Calculated properties

AgSbTe in P21/c
functional: r2SCAN+rVV10
bulk modulus B: 40 GPa

orthorhombic Cr$_{2}$Se$_{2}$S in Pbcn, #60
functional: r2SCAN+rVV10
bulk modulus B: 98 GPa

spinel GeSi$_{2}$N$_{4}$
functional: r²SCAN
bulk modulus B: 293 GPa

trigonal SrCa$_{2}$RuH$_{8}$ in P$\bar{3}$m1, #164
functional: r²SCAN
bulk modulus B: 40 GPa

Co2Pd5Pt2Sn in Cmmm
functional: r²SCAN
bulk modulus B: 185 GPa

OsV2O6 in P-421m
functional: r²SCAN
bulk modulus B: 254 GPa

hexagonal LaPtAl in P$\bar{6}$m2, #187
functional: r²SCAN
bulk modulus B: 89 GPa

Ag13Au3Te6S2 in R32, no spin
functional: r2SCAN+rVV10
bulk modulus B: 58 GPa

monoclinic KTc$_{4}$O$_{8}$ in C2/m, #12
functional: r²SCAN
bulk modulus B: 150 GPa

tetragonal Sr$_{4}$GeTe$_{2}$ in I$\bar{4}$2d, #122
functional: r2SCAN+rVV10
bulk modulus B: 34 GPa

monoclinic Al$_{2}$Ge$_{2}$O$_{7}$ in C2/c, #15
functional: r²SCAN
bulk modulus B: 121 GPa

CrAuS2 in P6_3/mmc
functional: r²SCAN
bulk modulus B: 87 GPa

hexagonal ZrMn$_{6}$Ge$_{5}$Sb in P$\bar{6}$m2, #187
functional: r²SCAN
bulk modulus B: 128 GPa

tetragonal CaFeGe in P4/nmm, #129
functional: r²SCAN
bulk modulus B: 63 GPa

cubic Ca$_{3}$Ru$_{4}$Ge$_{4}$ in I$\bar{4}$3m, #217
functional: r²SCAN
bulk modulus B: 117 GPa

monoclinic ZnFe$_{3}$(P$_{2}$O$_{7}$)$_{2}$ in P2$_{1}$/c, #14
functional: r2SCAN+U
bulk modulus B: 109 GPa

rhombohedral NaCa$_{3}$Mn$_{4}$Te$_{8}$ in R$\bar{3}$m, #166
functional: r²SCAN
bulk modulus B: 45 GPa

Li3Mn8O16 in Pm
functional: r2SCAN+U
bulk modulus B: 125 GPa

rhombohedral ScZnCH in R$\bar{3}$m, #166
functional: r²SCAN
bulk modulus B: 134 GPa

W4Tc in R-3m
functional: r²SCAN
bulk modulus B: 319 GPa

rhombohedral Zr$_{4}$TaNbN$_{6}$ in R3m, #160
functional: r²SCAN
bulk modulus B: 284 GPa

orthorhombic InGa$_{3}$N$_{4}$ in Pmc2$_{1}$, #26
functional: r²SCAN
bulk modulus B: 180 GPa

LuVO$_{3}$ perovskite
functional: r2SCAN+U
bulk modulus B: 204 GPa

VFe4Co3Be16 in P-43m
functional: r²SCAN
bulk modulus B: 151 GPa